At the r2SCAN+rVV10 level, cubic perovskite rubidium lead trichloride shows an electrons per atom (filled shells, Rb 4p) of 6.0, a band centre from the valence band top (filled shells, Rb 4p) of -11.40 eV, an electrons per atom (filled shells, Pb 6s) of 1.9, a band centre from the valence band top (filled shells, Pb 6s) of -6.95 eV, an electrons per atom (filled shells, Pb 6p) of 1.3 and an electrons per atom (filled shells, Cl 3p) of 5.6.
At the DFT-r2SCAN level, La5FeAg2 (space group Pbam) shows an electrons per atom (filled shells, Ag 4d) of 9.7 and a band centre from the Fermi level (filled shells, Ag 4d) of -5.16 eV.